DFT results

rVV10 predicts that C18H19I2FeN6O3S2 (space group Cc) has a mean distance from the I site to its first shell of neighbours of 2.119 Å.

r2SCAN+D3(BJ) gives C18H10I2O2S2 (space group P21/c) a mean distance from the I site to its first shell of neighbours of 2.088 Å.